First-principles data

Crystal & Space group & Case & Functional & Result \\
\hline
RuMo & #123 & at the lattice parameters of NbRu & revPBE & density of states within about 0.2 eV of the Fermi energy 1.638 states/eV per atom; average v$_F$ 3.899 10⁵ m/s \\
BiAgO$_2$ & #99 & external pressure of 1.5 GPa & PET-OMAD-S (machine-learned potential) & min. optical phonon freq. at Γ (imag. as negative) 105.6 cm⁻¹ \\
AlGaP2 & P-4m2 & - & DFT-PBE & B$_0$ 80 GPa \\
ZrPb$_2$SiO$_6$ & #38 & - & MACE-MPA-0 (machine-learned potential) & min. optical phonon freq. at Γ (imag. as negative) 43.07 cm⁻¹ \\